Calculated properties

Calculations on Ba2RuNbO6 (P4/mmm, no. 123) (+1% isotropic strain within the (001) plane) with DFT (PBE) yield a volume per atom of 13.8 Å³/atom.
Calculations on AgScSe2 (I4_1/amd, no. 141) (+2% strain along the [110] axis, no transverse cell relaxation) with DFT (PBE) yield a mean nearest-neighbor separation of 2.726 Å, a shortest Sc–X distance (X in the first shell) of 2.706 Å and a distance from scandium to the furthest atom in its first coordination sphere of 2.786 Å.
Calculations on aphthitalite (K3NaS2O8) with GLLB-SC (remark: doubtful) yield a hole eff. mass (directional harmonic avg.) of 6.860 m_0.
With DFT (PBEsol), we obtain for Zr2Nb3C2N3 (R3m, no. 160) a DOS near EF (about ±0.2 eV) of 0.333 states/eV per atom.
With HSE06@PBE, we obtain for Mg2Hg3Zn3S8 (P3m1, no. 156) (+1% isotropic strain within the (0001) plane) a calculated smallest direct gap of 1.299 eV.
With PET-OMat-S (machine-learned potential), we obtain for InGaSbAs (R3m, no. 160) a volume per atom of 29.8 Å³/atom.
With LAK, we obtain for InB5N6 (Cm, no. 8) a me* of 0.61 m_0.
Calculations on Li2TaNbO6 (R3) (-1% uniaxial strain along [0001]) with GLLB-SC (remark: doubtful) yield a me* of 1.61 m_0.